Computed values

When boundary diffusion of N in fcc Au along the Σ11 (113)[1-10] symmetric tilt boundary is calculated with RPBE (remark: the same calculation in r2SCAN missed its lab check), the energy penalty for substitutional occupancy by N relative to its most stable state there is 0.07 eV and the E(N_i) − E(most stable N state there) is 0.00 eV.